Simulation summary

## Tl₂TcCl₄F₂ [C2/m]
r2SCAN+rVV10 results
EFG tensor eigenvalue Vzz for Cl: 13.2 ×10²¹ V/m²
Cl-site field-gradient asymmetry parameter: 0.26
Cl quadrupolar coupling constant CQ (absolute value): 26.2 MHz
frequency of the uppermost Cl NQR line: 13.2 MHz
EFG tensor eigenvalue Vzz for F: 11.5 ×10²¹ V/m²
F-site field-gradient asymmetry parameter: 0.14